[r2SCAN+D3(BJ)-ATM] Zn4SSeTe2 (Cm, #8): formation energy per atom = -0.68 eV per atom
[PBEsol] PtReHfSe6 (P3m1, #156) (remark: doubtful: it includes the strain energy of another functional's geometry): formation energy per atom = -0.52 eV per atom